Simulation summary

polar Pca2₁ phase of ZrO₂ with 25 cat.% Ti, fully relaxed Zr₂₄Ti₈O₆₄ supercell, one special quasi-random structure; r2SCAN+rVV10 (remark: not checked against measurements); mean optical permittivity 5.38
Mg,Ta-codoped polar orthorhombic HfO₂ (Pca2₁) with 6.25% Mg and 12.5% Ta on the cation sites, fully relaxed Hf₂₆Ta₄Mg₂O₆₄ supercell, one special quasi-random structure; DFT-PBEsol (remark: not checked against measurements); mean optical permittivity 5.20